1. binding of neutral C₂H₂O₄ to [Ru(OH)₄(H₂O)₂] in water yielding [RuO(C₂O₄)(H₂O)₃] and 2 H₂O, ligand, in any protonation state: oxalate: ωB97M-V/SMD//B3LYP-D4 with no outer waters (remark: not checked against measurements, and ωB97M-V/SMD's mean absolute error on binding constants is 9.3 log units) log10(Keq) at T = 25 °C 15.1, standard Gibbs free energy change for the reaction at 25 °C -86.1 kJ mol⁻¹
2. binding of neutral C₆H₈O₇ to [Mo(OH)₄(H₂O)₂] in water yielding [Mo(C₆H₆O₇)(OH)₂(H₂O)] and 3 H₂O, ligand, in any protonation state: citrate: LC-ωPBE-D3(BJ)/SMD//B3LYP-D4 with no outer waters (remark: not checked against measurements, and ωB97M-V/SMD's mean absolute error on binding constants is 9.3 log units) log10(Keq) at T = 25 °C 14.3
3. aqueous ligand exchange reaction [Ge(OH)₆]²⁻ + C₆H₅NO₂ → [Ge(C₆H₄NO₂)(OH)₅]²⁻ + H₂O, ligand, in any protonation state: picolinate: r2SCAN-D4/SMD//B3LYP-D4 with 12 explicit outer waters (remark: not checked against measurements, and ωB97M-V/SMD's mean absolute error on binding constants is 2.5 log units) log10(Keq) at T = 25 °C -0.6
4. conversion of [ReO₃(OH)(H₂O)] to [ReO₃(C₂HO₄)(H₂O)₂] by uptake of one C₂H₂O₄ molecule in water, ligand, in any protonation state: oxalate: r2SCAN-D4/SMD//B3LYP-D4 with 12 explicit outer waters (remark: not checked against measurements, and ωB97M-V/SMD's mean absolute error on binding constants is 2.5 log units; a species may have a lower form) log10(Keq) at T = 25 °C -1.5
5. reaction [TiO(H₂O)₅]²⁺ + C₆H₆O₃ ⇌ [Ti(C₆H₅O₃)(OH)(H₂O)₃]²⁺ + 2 H₂O in aqueous solution, ligand, in any protonation state: maltolate: r2SCAN-D4/SMD//B3LYP-D4 with no outer waters (remark: not checked against measurements, and ωB97M-V/SMD's mean absolute error on binding constants is 9.3 log units) log10(Keq) at T = 25 °C 6.4
6. [Sb(C₂H₃O₂)(OH)₂(H₂O)](aq) + C₂H₄O₂(aq) = [Sb(C₂H₃O₂)₂(OH)(H₂O)](aq) + H₂O, ligand, in any protonation state: acetate: LC-ωPBE-D3(BJ)/SMD//B3LYP-D4 with no outer waters (remark: not checked against measurements, and ωB97M-V/SMD's mean absolute error on binding constants is 9.3 log units) log10(Keq) at T = 25 °C -2.1